| Compound | Space group | Case | Functional | Remark | Result | measured |
|---|---|---|---|---|---|---|
| TaCoNi | I4mm | - | PET-OMat-S (machine-learned potential) | without LO-TO splitting | highest optical phonon frequency at Γ 235 cm^-1 | - |
| tetragonal Cl2I2K2Mg | I4/mmm | substitutional Te impurity at the Cl site (TeCl), 1 in every 10 substituted | r2SCAN+rVV10 | - | net magnetic moment of the simulation cell (spin only) 1 Bohr magnetons; highest spin moment of any atom 0.474 Bohr magnetons | - |
| orthorhombic CdHgOSe | Pca2_1 | (1 0 0) face, d_slab = 10.0 Å | LDA | - | calculated direct gap Eg,dir 0.509 eV | - |
| Ag5Cu4 | Fmm2 | (010) surface, 5.9 Å film | r2SCAN | - | DOS within ~0.2 eV of EF 0.338 states/eV per atom | - |
| monoclinic HO2Tb | P2_1/m | (0 1 0) face, d_slab = 3.6 Å | HSE06 | - | highest spin moment of any atom 5.880 Bohr magnetons | - |
| tetragonal Ag2CuInS4 | I-4 | (1 0 0) face, d_slab = 5.6 Å | HSE06 | - | calculated direct gap Eg,dir 1.851 eV | - |
| rhombohedral C5HfNb2Ta2 | R-3m | substitutional Ti impurity at the Ta site (TiTa), 1 in every 8 substituted | r2SCAN+D3(BJ) | - | DOS within ~0.4 eV of EF 0.280 states/eV per atom | - |
| tetragonal Ca4Ir | I4_1/amd | (0 0 1) face, d_slab = 4.0 Å | vdW-DF3-opt2 | - | DOS within ~0.4 eV of EF 0.676 states/eV per atom | - |
| cubic O6PtRa2Sr | Fm-3m | - | HSE03 | - | calculated E_gap 0.0 eV | - |
| tetragonal Ca4FeO5 | I4/m | (1 1 0) face, d_slab = 10.4 Å | r2SCAN | - | total magnetic moment per atom 0.4 μB per atom | - |
| hexagonal Hg3Y | P6_3/mmc | - | r2SCAN | - | lattice parameter a 6.624 Å; cell parameter along the c axis 4.922 Å; mass density 12.26 g/cm³; mean nearest-neighbour distance 3.111 Å; minimum interatomic distance 3.104 Å | a = 6.528, c = 4.86 Å (Ni3Sn type) |
| hexagonal Ca2MgZn3 | P6_3/mmc | substitutional Cu impurity at the Mg site (CuMg), 1 in every 6 substituted | r2SCAN | - | substitution energy E_sub 0.1 eV | - |
| monoclinic AlIn2P3 | Cm | - | HSE06 | - | atomic volume 24 Å3/atom | - |
| tetragonal FeMnSi4 | P4/mmm | substitutional Pb impurity at the Si site (PbSi) (next to 4 Mn and 1 Si), 1 in every 36 substituted | r2SCAN | - | substitution energy E_sub 2.8 eV | - |
| monoclinic AuBaSbSe3 | P2_1/m | (0 1 0) face, d_slab = 6.1 Å | r2SCAN | - | electron affinity 3.6 eV | - |
| hexagonal ScO (scandium(II) oxide) | P6_3/mmc | - | PBEsol | - | DOS within ~0.4 eV of EF 0.315 states/eV per atom | - |